compound	space group	case	method	work function φ [eV]
(010) Ca2PtAu surface	#38	3.9 Å film	GGA-PBEsol	2.55